First-principles data

Compound  Space group  Method  Shear modulus [GPa]  Young's modulus [GPa]  experiment
OsSmGe  I4/mmm  r2SCAN  60  148  -
In₂Zn₃O₆  R3m  r2SCAN  48  131  -
Co₂Mn₃As₅  P6₃/mmc  r2SCAN  52  129  -
Pd₂IrSb₂Te  Pnma  r2SCAN  31  86  -
Y2GeWO8  I-4m2  r2SCAN  52  138  -
Pd₁₅GdPSe₃₁  P1  r2SCAN+rVV10  20  52  -
GaZr₄Si₇  Imm2  r2SCAN  99  237  -
CsB4CN3  P63/mmc  r2SCAN  51  128  -
Co₂Sr₅N₄  P4/ncc  r2SCAN  28  73  -
LiKSi₁₀O₂₁  P2/c  r2SCAN  33  79  -
KSbS₂  P1  r2SCAN  7  17  -
RuO₄  C2/c  r2SCAN  7  17  -
Ru₂GdSi  Cmcm  r2SCAN  52  141  -
Al₇Ni  Fm3̄m  r2SCAN  51  131  -
antiperovskite InSc₃N  Pm3̄m  r2SCAN  89.2  212  -
IrO₂  Pa3̄  r2SCAN  159  409  -
TiO2  P-1  r2SCAN  48  122  TiO2 (phase not stated): shear modulus = 112 GPa, Young's modulus = 282 GPa
CaSmPt2  Amm2  r2SCAN  33  87  -
UCuO₃Cl  Imma  r2SCAN+rVV10  26  68  -
Hf₅Mg₂O₁₂  P1̄  r2SCAN  80  210  -
BeNdB₂ON₃  P31c  r2SCAN  116  294  -
V₂SiTe₄  P1̄  r2SCAN+rVV10  25  60  -
GdBaB₄C₄  P4/mbm  r2SCAN  104  254  -
SnBeAsP  Cc  r2SCAN  51  124  -